Calculated properties

With DFT-r2SCAN, we obtain for an H atom (neighbours Ga at 1.63 Å (which has 3 O), Zn at 1.84 Å (4 O); nearest O at 2.60 and 2.67 Å) at an O vacancy holding one H (charge +1; as H on metal; the missing O was bonded to 1 In, 1 Ga and 1 Zn; nearest metals Zn at 2.0 Å, Ga at 2.0 Å, In at 2.5 Å, Ga at 2.7 Å and Ga at 3.1 Å) in InGaZnO4 with an amorphous structure (remark: such values missed their lab check, which had only other elements; a learned potential made the glass) a quadrupole coupling C_Q of ²H of 0.057 MHz and a field-gradient asymmetry η of 0.47.
Calculations on a Zn atom (neighbours O at 1.91, 2.01 and 2.05 Å; H at 1.67 Å; nearest metal Zn at 2.66 Å; 1.67 Å from the defect) at an O vacancy holding one H (charge -1; as H on metal; the missing O was bonded to 2 In and 2 Zn; nearest metals In at 1.3 Å, In at 1.7 Å, In at 2.8 Å, Zn at 3.8 Å and Ga at 3.8 Å) in amorphous In-Ga-Zn oxide (In:Ga:Zn = 3:1:2) with HSE06 on r2SCAN geometries (remark: such values missed their lab check; a learned potential made the glass; metals trap two of the electrons, and in HSE06 such forms are almost never as stable as charge +1; the sign means little, as η is near 1) yield a quadrupole coupling C_Q of ⁶⁷Zn of -22.3 MHz and a field-gradient asymmetry η of 0.92.
Calculations on a Ru atom (in C8H8O2Ru; bonded to 6 C, and to 2 Ru of the surface) of reacted tricarbonyl(1,3-cyclohexadiene)ruthenium (split into C8H8O2Ru (on Ru) and CO (on Ru)) on clean Ru(0001) surface (surface coverage 0.99 nm⁻²) with PBEsol ΔSCF on r2SCAN+rVV10 geometries (remark: not checked against measurements; other products may be lower; less sure for a transition metal in a compound) yield a core-level Ru 3d5/2 binding-energy shift (relative to Ru bonded to 7 C in gaseous Ru(chd)(CO)3, after adding the adsorbate-free surface's work function) of -2.00 eV.
Calculations on adsorbed NO on a bare β-Ga2O3 (010) surface (0.73 intact molecules per nm²) with r2SCAN+rVV10 (remark: the surface is metastable, as it has a lower form; a bond of the surface opens) yield a shortest bond from adsorbate N to surface Ga of 2.18 Å, a shortest bond from adsorbate O to surface Ga of 2.00 Å, a shortest bond from adsorbate N to surface O of 1.31 Å and a largest change in N-O bond length on adsorption of 0.274 Å.
With r2SCAN+rVV10, we obtain for the reaction Si-O + HF → Si-F + H-O of one molecule with one Si-O bond in non-crystalline SiOCN with 11 atom % H (represented by Si40O40N18C10H14) (attack at Si bearing 3 O and 1 C, leaving O attached to 2 Si with a bond angle of 144°, at one 1.64 Å bond selected for a low-energy product) (remark: not checked against measurements; the glass is a bond-switching model) an energy of the molecule beside the bond before it reacts (relative to the free gas and the empty glass) of 0.33 eV.
Calculations on the reaction O-SiMe2(NMe2)* + N2H4 → O-SiMe2(NHNH2)* + HNMe2 (co-reactant's ligand exchange; following O-H* + SiMe2(NMe2)2 → O-SiMe2(NMe2)* + HNMe2; the grafted Si is bonded to one O of the surface) on α-cristobalite SiO2(101) with 4.9 single silanols per nm² (1.63 nm² cell) with transition-state theory on RPBE//r2SCAN+rVV10 (remark: r2SCAN+rVV10 missed its lab check on barriers; a higher saddle may lie on the way) yield a log10 of the rate constant of crossing the barrier in s⁻¹ (from the adsorbed state, 100 °C) of -7.6, a log10 of the rate constant of crossing the barrier in s⁻¹ (from the adsorbed state, 200 °C) of -3.4, a log10 of the rate constant of crossing the barrier in s⁻¹ (from the adsorbed state, 300 °C) of -0.7 and a log10 of the rate constant of crossing the barrier in s⁻¹ (from the adsorbed state, 400 °C) of 1.2.
With LAK on r2SCAN geometries, we obtain for F-43m 3C-SiC with Bi impurities filling 3.12% of the C sites (N_Bi = 1.5×10²¹ cm⁻³) (neutral dopants in a periodic supercell, undoped r2SCAN lattice parameters, without SOC) (remark: the same calculation in HSE06 missed its lab check) an optical effective mass (undoped host with as many electrons in rigid bands) of 0.379 m_e and a unscreened plasma energy (undoped host with as many electrons in rigid bands) of 2.34 eV.
Calculations on SrPd2Bi2 (space group P21/m) (r2SCAN structure, axes b < a < c) with r2SCAN + SOC + Boltzmann transport with a constant mean free path (remark: the same calculation in r2SCAN missed its lab check; without dispersion, so weakly bound layers or chains may lie too far apart; a component's sign depends on the scattering that is assumed; so anisotropic that a polycrystal's value can lie far from the mean) yield an ordinary weak-field Hall coefficient at 295 K (negative if electron-like) (averaged over directions) of 2.10 ×10⁻¹⁰ m³/C.
Calculations on one Kr atom in amorphous-phase Si2N2O (in the bottleneck ring (6 Si, 3 N, 3 O) of one supercell, centered 1.46 Å from the nearest atom of the undistorted network, nearest contact 2.24 Å (Kr–Si)) with r2SCAN+rVV10 (remark: not checked against measurements; a learned potential made the glass; bonds of the glass change; counted from a lower form of the glass) yield a barrier to diffusion (highest point of the easiest path through the glass, relative to the lowest site) of 6.93 eV.
Calculations on interstitial H in amorphous In-Ga-Zn oxide (In:Ga:Zn = 2:3:1) (mean over sites) with DFT-r2SCAN (remark: a learned potential made the glass; not checked against measurements; the RPA puts such levels lower in energy; some of its traps are shallow in r2SCAN, and may ionise in a larger cell) yield a transition level below conduction band (+1/-1) of -0.83 eV and a transition level below conduction band (+1/-1, after any downhill hop at each charge) of -0.81 eV.
Calculations on Cu(111) with adsorbed OOH with optB88-vdW//rev-vdW-DF2 (remark: the same calculation in rev-vdW-DF2 missed its lab check) yield a formation energy (against H2O(g) and H2(g)) of 3.04 eV.
Calculations on Y_Hf–V_O complex at the 180° (100) domain wall in orthorhombic Pca2_1 HfO2 (same tetragonal distortion in both domains, no polar-layer offset, q = +1, complex at nonpolar parent coordinates (0, 0, 0) and (0.25, -0.25, 0.25), 3-coordinate O site, 51 Å² of DW per complex, DW motion without O leaving its cation tetrahedron) with LDA on r2SCAN+rVV10 geometries (remark: not checked against measurements; the defect changes its form as the wall passes; a layer can be half reversed, so the wall's places are only nominal; the wall slides freely from some places; the fixed cell favours places midway through a step; depends on the cell's width; uncorrected for its images' field, which can attract the wall) yield a highest overall climb for the wall to pass the defect (easier direction) of 0.803 eV and a highest overall climb for the wall to pass the defect (harder direction) of 0.964 eV.
With ωB97X-D3(BJ), we obtain for gaseous 1,3-C4H6 (name: 1,3-butadiene) a zero-point energy of 2.336 eV.
With r2SCAN+rVV10, we obtain for Si-doped polar orthorhombic HfO2 (Pca2₁) with Si on 6.25% of cation sites ((111)-oriented film at +2% biaxial strain, single Hf30Si2O64 special quasirandom structure) (remark: the polar phase is strongly distorted) an effective coordination number of Si of 5.0, a mean bond length of Si of 1.783 Å, an effective coordination number of Hf of 6.3, a mean bond length of Hf of 2.116 Å, an effective coordination number of O of 3.0 and a mean bond length of O of 2.079 Å.
With harmonic transition-state theory on optB88-vdW//rev-vdW-DF2, we obtain for splitting of SiH(CH3)2* into co-products SiHCH3* and CH3* on the (111) face of iridium (remark: the same calculation in rev-vdW-DF2 missed its lab check on barriers; the path may rise further; only an estimate, as no saddle converged; a reactant or product has no intact minimum; further bonds break past the saddle) a log10 of the forward rate constant in s⁻¹ (200 °C) of 10.8, a log10 of the forward rate constant in s⁻¹ (300 °C) of 11.0 and a log10 of the forward rate constant in s⁻¹ (400 °C) of 11.1.
Calculations on an O atom (bonded to 3 In and 1 Zn; 3.20 Å from the defect) at interstitial H (charge +1; as a hydroxyl; nearest metals In at 2.6 Å, In at 2.7 Å, Zn at 2.7 Å, Zn at 2.8 Å and Zn at 3.0 Å) in amorphous In-Ga-Zn oxide (In:Ga:Zn = 2:1:2) with DFT-r2SCAN (remark: such values missed their lab check; a learned potential made the glass) yield a quadrupole coupling C_Q of ¹⁷O of 3.20 MHz and a field-gradient asymmetry η of 0.34.